Calculated properties

[r²SCAN+rVV10] tetragonal (P42/nmc) ZrO2 with Al on 6.25% of the cation sites and V on 6.25% of the cation sites, stress-free, one quasi-random Zr28Al2V2O64 cell (remark: this method missed its lab check; the tetragonal cell is distorted, and is tetragonal only on average): energy referenced to the monoclinic P2_1/c phase = -13.8 meV per formula unit